Computed values

Compound, Space group, Method, Result
rhombohedral Li2CaPbCl6, "R3, #146", r2SCAN shifted to the HSE06 gap, refractive index at long wavelengths 1.82; electronic permittivity 3.32; refractive index at 589 nm 1.86; birefringence at long wavelengths 0.025; birefringence at 589 nm 0.027; Abbe number 30
monoclinic ZrSn2Cl8, "C2/m, #12", r2SCAN+rVV10 shifted to the HSE06 gap, refractive index at long wavelengths 2.10; electronic permittivity 4.40; refractive index at 589 nm 2.20; birefringence at long wavelengths 0.068; birefringence at 589 nm 0.072; Abbe number 13
hexagonal Mo3Te2Se4, "P-6m2, #187", r2SCAN+rVV10 shifted to the HSE06 gap, refractive index at long wavelengths 3.72; electronic permittivity 13.8; refractive index at 589 nm 4.22; birefringence at long wavelengths 0.832; birefringence at 589 nm 0.860; onset of direct absorption at 1 per μm 1.50 eV
trigonal KCaHoBr6, "P-31c, #163", r2SCAN+rVV10 shifted to the HSE06 gap, refractive index at long wavelengths 1.74; electronic permittivity 3.03; refractive index at 589 nm 1.77; birefringence at long wavelengths 0.011; birefringence at 589 nm 0.012; Abbe number 33
monoclinic RbLiMnBr4, "P2_1/m, #11", r2SCAN+U+rVV10 shifted to the HSE06 gap, refractive index at long wavelengths 1.75; electronic permittivity 3.06; refractive index at 589 nm 1.78; birefringence at long wavelengths 0.039; birefringence at 589 nm 0.042; Abbe number 33
SrLaSi4N7, P63mc, r2SCAN shifted to the HSE06 gap, refractive index at long wavelengths 2.14; electronic permittivity 4.57; refractive index at 589 nm 2.19; birefringence at long wavelengths 0.010; birefringence at 589 nm 0.013; Abbe number 32
hexagonal SrBi4Si3O13, "P6_3, #173", r2SCAN shifted to the HSE06 gap, refractive index at long wavelengths 2.03; electronic permittivity 4.11; refractive index at 589 nm 2.08; birefringence at long wavelengths 0.042; birefringence at 589 nm 0.050; Abbe number 29
monoclinic Cs2LiNiF6, "C2/m, #12", r2SCAN+U shifted to the HSE06 gap, refractive index at long wavelengths 1.55; electronic permittivity 2.40; refractive index at 589 nm 1.57; birefringence at long wavelengths 0.052; birefringence at 589 nm 0.057; Abbe number 39
orthorhombic BaCdS2, "Pnma, #62", r2SCAN+rVV10 shifted to the HSE06 gap, refractive index at long wavelengths 2.34; electronic permittivity 5.46; refractive index at 589 nm 2.47; birefringence at long wavelengths 0.012; birefringence at 589 nm 0.027; onset of direct absorption at 1 per μm 2.89 eV
monoclinic RhPSe, "P2_1/c, #14", r2SCAN shifted to the HSE06 gap, refractive index at long wavelengths 3.99; electronic permittivity 15.9; refractive index at 589 nm 4.97; birefringence at long wavelengths 0.202; birefringence at 589 nm 0.645; onset of direct absorption at 1 per μm 1.56 eV
monoclinic FeSb2Se4, "C2/m, #12", r2SCAN+rVV10 shifted to the HSE06 gap, refractive index at long wavelengths 3.54; electronic permittivity 12.5; refractive index at 589 nm 4.40; birefringence at long wavelengths 0.405; birefringence at 589 nm 0.797; onset of direct absorption at 1 per μm 1.59 eV
rhombohedral ZnTiW(PO4)3, "R3c, #161", r2SCAN+U shifted to the HSE06 gap, refractive index at long wavelengths 2.22; electronic permittivity 4.91; refractive index at 589 nm 1.80; birefringence at long wavelengths 0.485; birefringence at 589 nm 0.216; onset of direct absorption at 1 per μm 0.58 eV
Rb2Th(AsO4)2, P21/c, r2SCAN shifted to the HSE06 gap, refractive index at long wavelengths 1.74; electronic permittivity 3.02; refractive index at 589 nm 1.76; birefringence at long wavelengths 0.029; birefringence at 589 nm 0.030; Abbe number 54
rhombohedral La2MgPtO6, "R-3, #148", r2SCAN shifted to the HSE06 gap, refractive index at long wavelengths 2.18; electronic permittivity 4.74; refractive index at 589 nm 2.23; birefringence at long wavelengths 0.058; birefringence at 589 nm 0.061; Abbe number 31
GePoO4, I41/amd, r2SCAN shifted to the HSE06 gap, refractive index at long wavelengths 2.19; electronic permittivity 4.79; refractive index at 589 nm 2.26; birefringence at long wavelengths 0.066; birefringence at 589 nm 0.061; Abbe number 23
Ac2Sn2O7, Fd-3m, r2SCAN shifted to the HSE06 gap, refractive index at long wavelengths 1.97; electronic permittivity 3.89; refractive index at 589 nm 2.01; Abbe number 36; onset of direct absorption at 1 per μm 4.12 eV; calculated onset above band gap 0.22 eV